DFT results

CdAsBr (P21/m); hybrid DFT (HSE06); theoretical min. direct gap 0.93 eV; theoretical band gap with SOC 0.87 eV
Y₅Sc₄Al₄ (#12); DFT (r2SCAN); average Bader volume per Y atom 21.1 Å³; average Bader volume per Sc atom 16.7 Å³; average Bader volume per Al atom 39.4 Å³
YbIG (Yb₃Fe₅O₁₂); r2SCAN+U; nearest-neighbour Fe–O distance 1.86 angstrom; nearest-neighbour Yb–O distance 2.34 angstrom
Sr₂RuIrO₆ (#148); r2SCAN shifted to the HSE06 gap; n_⊥c (λ = 589 nm) 2.79; refractive index n_c at 589 nm 2.83
BaNi₂S₃ (#92); DFT (r2SCAN); average Bader volume per Ba atom 27.0 Å³; average Bader volume per Ni atom 13.7 Å³; average Bader volume per S atom 23.9 Å³
ordered BaMg₀.₅Zn₁.₅Ge₂ (#115); DFT (r2SCAN); unscreened plasma frequency 4.56 eV; v_F,rms 9.07 ×10⁵ m/s; ρ_0λ product 23.7 ×10⁻¹⁶ Ω m²; ħω_p,min 1.40 eV; plasma frequency along the direction where it is highest 5.49 eV; best-axis ρλ 16.7 ×10⁻¹⁶ Ω m²
TbPtSb (#216); DFT (r2SCAN); number of 5p electrons per antimony atom in filled states 3.6; normalized first moment of the occupied Sb 5p projected density of states about the VBM -3.41 eV
Ta₂Mn₃Fe (#194); DFT (r2SCAN); bulk elastic modulus 167 GPa
C14H10O10 (P-1); r2SCAN + spin-orbit coupling; valence-band spin-splitting energy 0.00 meV; k-linear spin-splitting coefficient of the valence band 0.00 eV Å; conduction-band spin splitting Δ_c 0.00 meV; spin-splitting coefficient α for conduction electrons 0.00 eV Å
Sr₂Pd₆SiB (#166); DFT (r2SCAN); absolute value of eQV_zz/h at the palladium nucleus 127 MHz; highest NQR transition frequency for Pd 37.7 MHz; electric field gradient (EFG) V_zz at silicon nuclei -6.05 ×10²¹ V/m²; asymmetry parameter of the electric field gradient at Si 0.00; electric field gradient (EFG) V_zz at boron nuclei 0.13 ×10²¹ V/m²; asymmetry parameter of the electric field gradient at B 0.00
Pd₆Pt₃Ga (#11); DFT (r2SCAN); worst-axis ρ_0λ 13.1 ×10⁻¹⁶ Ω m²
Pd₂AuBi (#123); DFT (r2SCAN); average Bader charge of Pd -0.16 e; average Bader charge of Au -0.25 e; average Bader charge of Bi 0.57 e